Simulation summary

When TS3, NH3-assisted Ge-Si hydrolysis of GeH(OH)2-SiH3 (SiGe cluster), aq. (3 further explicit waters, etchant at 1 mol/L, associative path; at this point: H transfer) is calculated with ωB97M-V/SMD//B3LYP-D4, the q_IAO(central Ge) is 1.47 e and the q_IAO(leaving Si) is -0.02 e. We ran ωB97M-V/SMD//B3LYP-D4 on the second intermediate in the aqueous cleavage of the Ge-Ge bond of GeH(GeH3)(OH)-GeH3 (a cluster model of germanium) by HF with H3O⁺ (3 further explicit waters, etchant at 1 mol/L, its parts already together, associative path; at this point: with the bond broken and a new group on the center) and found that its q_IAO(central Ge) is 1.07 e, its q_IAO(leaving Ge) is -0.24 e and its Wiberg bond index of the newly formed Ge–F bond is 0.56. When the third transition state in the aqueous oxidation of the Ge-Si bond of Ge(OH)3-SiH3 (a cluster model of SiGe) by H2O2 with HF (3 further explicit waters, etchant at 1 mol/L, its parts already together, multistep oxidation; at this point: 2 H transfers) is calculated with ωB97M-V/SMD//B3LYP-D4, the q_IAO(central Ge) is 0.80 e and the q_IAO(leaving Si) is 1.07 e.